Simulation summary

L12 LaPb3
functional: PBE+D3(BJ)
bulk modulus: 54 GPa

SnSi2CGe2 (space group No. 156)
functional: MACE-MPA-0 (machine-learned potential)
bulk modulus: 82 GPa

SnPb3SSe2Te (space group No. 47)
functional: LDA
bulk modulus: 58 GPa

ordered WSi0.5Ge1.5 (space group No. 38)
functional: PET-MAD-S 1.6 (machine-learned potential)
bulk modulus: 182 GPa

GaAlPSb (space group R3m)
functional: PET-OMat-S (machine-learned potential)
bulk modulus: 56 GPa

IrCo2Ni (space group No. 156)
functional: PET-OMat-S (machine-learned potential)
bulk modulus: 208 GPa

NaZnAs (space group No. 129)
functional: PBEsol
bulk modulus: 42 GPa

Pt3Au (space group Pm-3m)
functional: PET-MAD-S 1.6 (machine-learned potential)
bulk modulus: 197 GPa

Cd4HgS5 (space group R3m)
functional: PBE
bulk modulus: 53 GPa

ordered NaBr0.25Cl0.75 (space group No. 221)
functional: PBEsol
bulk modulus: 25 GPa

In2Ga2AlAs5 (space group Cm)
functional: SevenNet-l3i5 (machine-learned potential)
bulk modulus: 56 GPa

BaSr2Sn3O9 (space group P-3m1)
functional: MACE-MPA-0 (machine-learned potential)
bulk modulus: 137 GPa

Co6PdPtSi8 (space group No. 146)
functional: GFN1-xTB (tight binding)
bulk modulus: 157 GPa

ordered PdGe0.5Si0.5 (space group No. 31)
functional: PET-OMAD-S (machine-learned potential)
bulk modulus: 147 GPa

LaNiZnSi (space group Cmmm)
functional: PBE
bulk modulus: 90 GPa

Mg4ZnCdO6 (space group No. 6)
functional: SevenNet-l3i5+D3(BJ) (machine-learned potential)
bulk modulus: 158 GPa

In6Ga6AsP2Sb9 (space group No. 1)
functional: PET-MAD-S 1.6+D3(BJ) (machine-learned potential)
bulk modulus: 51 GPa

GaAs
functional: PET-MAD-S 1.6 (machine-learned potential)
bulk modulus: 63 GPa
measured: bulk modulus = 75.5 GPa (zincblende, 300 K)

OsRu3GeSn3 (space group No. 1)
functional: MACE-MPA-0 (machine-learned potential)
bulk modulus: 153 GPa

Pb3S2Se (space group No. 139)
functional: PBEsol
bulk modulus: 58 GPa

LiAgTa2Te6 (space group No. 12)
functional: PET-OMAD-S (machine-learned potential)
bulk modulus: 53 GPa

SnGeSeTe (space group No. 160)
functional: PET-OMAD-S (machine-learned potential)
bulk modulus: 39 GPa

Li2TaNbO6 (space group No. 146)
functional: MACE-MPA-0 (machine-learned potential)
bulk modulus: 106 GPa

CoPt2Ni (space group No. 47)
functional: MACE-MPA-0 (machine-learned potential)
bulk modulus: 230 GPa